Crystal, Symmetry, System, Method, Remark, Result
SrCo2GeO6, No. 40, -, r2SCAN+U, -, theoretical density 5.11 g/cm^3; formation energy with respect to competing phases -12 meV atom⁻¹
BaMg3Cd2Bi4, No. 164, -, DFT-r2SCAN, -, theoretical density 6.77 g/cm^3; formation energy with respect to competing phases 14 meV atom⁻¹; atomization energy per atom 2.28 eV/atom
Cs4Sb2IBrCl10, No. 99, -, HSEsol, -, theoretical E_gap with SO coupling 0.86 eV; theoretical density 3.71 g/cm^3; formation energy with respect to competing phases 11 meV atom⁻¹
NaBaAlWO6, P42/mmc, -, DFT-r2SCAN, -, net magnetization 0.00 Bohr magnetons per atom
YNbO3, No. 28, -, DFT-r2SCAN, -, net magnetization 0.00 Bohr magnetons per atom
MgTe(0001) surface, No. 164, -, r2SCAN+rVV10, -, E_surf 0.11 J/m2
V3CrGa2N2, No. 156, -, DFT-r2SCAN, -, formation energy per atom -0.76 eV/atom
Ti4Si, P4/nmm, -, DFT-r2SCAN, the magnetic order is undecided, highest magnetic moment on any atom 0.89 μ_B; μ_0M_s 0.07 T; absolute spin polarisation at the Fermi level 6 %; ferromagnetic stabilization energy relative to the lowest competing magnetic order -44 meV per magnetic atom
HfSbPS6, No. 2, -, r2SCAN+rVV10, -, theoretical density 3.84 g/cm^3; formation energy with respect to competing phases 29 meV atom⁻¹; atomization energy per atom 4.28 eV/atom
YC3N5, P2/m, -, r2SCAN+rVV10, -, theoretical density 2.62 g/cm^3; formation energy with respect to competing phases 88 meV atom⁻¹; atomization energy per atom 6.24 eV/atom; N(E_F) 0.01 per eV per atom
KSrTiRuO6(111) surface, No. 47, -, DFT-r2SCAN, -, E_surf 1.46 J/m2
Fe3Co2Al8, I-43m, -, DFT-r2SCAN, -, net magnetization 0.00 Bohr magnetons per atom
ScTa6Ge, Cmcm, -, DFT-r2SCAN, -, formation energy per atom -0.22 eV/atom
CoFeF6, No. 175, -, r2SCAN+U, the magnetic order is undecided, highest magnetic moment on any atom 4.08 μ_B; μ_0M_s 0.03 T; ferromagnetic stabilization energy relative to the lowest competing magnetic order -136 meV per magnetic atom
BaIrO5, P-1, -, r2SCAN+rVV10, -, formation energy per atom -1.35 eV/atom
PtVO2, Pm, -, r2SCAN+U, the magnetic order is undecided, highest magnetic moment on any atom 1.17 μ_B; μ_0M_s 0.23 T; absolute spin polarisation at the Fermi level 32 %; ferromagnetic stabilization energy relative to the lowest competing magnetic order 0.0 meV per magnetic atom
RuWO5, No. 2, -, r2SCAN+rVV10, -, theoretical density 7.81 g/cm^3; formation energy with respect to competing phases 76 meV atom⁻¹; atomization energy per atom 5.98 eV/atom; N(E_F) 0.08 per eV per atom
PdScAlTe5, No. 166, spin polarisation off, r2SCAN+rVV10, -, theoretical density 5.87 g/cm^3; atomization energy per atom 3.82 eV/atom; N(E_F) 0.259 per eV per atom
Lu2AlCr6N9, No. 148, -, DFT-HSE06, -, formation energy per atom -1.01 eV/atom
Tl2Re3Cl18, No. 1, -, r2SCAN+rVV10, -, net magnetization 0.00 Bohr magnetons per atom
Sr4HfTiO8, No. 55, -, DFT-r2SCAN, -, net magnetization 0.00 Bohr magnetons per atom
SrNiC, C2/m, -, DFT-r2SCAN, -, average volume per atom 18.4 Å³ per atom
LiZn2ScS4, P3m1, -, r2SCAN+rVV10, -, formation energy per atom -1.48 eV/atom
CoPd5Bi4Se4, No. 5, -, DFT-r2SCAN, -, B_0 58 GPa
BaSb2O6, No. 162, -, "diffusion Monte Carlo on cohesion (with LDA's fixed nodes, against r2SCAN+rVV10)", -, DMC correction to E_coh -0.01 eV/atom
Ta2Mn, No. 139, -, DFT-r2SCAN, -, formation energy per atom -0.07 eV/atom
Co3Si, No. 225, -, DFT-r2SCAN, -, modulus of rigidity (G) 103 GPa; modulus of elasticity 267 GPa
BiSbSe4, R-3m, -, r2SCAN+rVV10, -, net magnetization 0.00 Bohr magnetons per atom
KZnP, No. 194, -, DFT-HSE06, -, theoretical minimum direct energy gap 1.77 eV
MgGaAsPo, R3m, start: HSE06, G₀W₀@HSE06 with spin-orbit coupling, -, G0W0 class margin 0.51 eV
Mn2Pd3S6, Pmma, -, DFT-r2SCAN, -, highest magnetic moment on any atom 3.85 μ_B; μ_0M_s 0.40 T; absolute spin polarisation at the Fermi level 100 %; ferromagnetic stabilization energy relative to the lowest competing magnetic order 129 meV per magnetic atom
TiMnP, Pnma, -, DFT-r2SCAN, -, net magnetization 0.67 Bohr magnetons per atom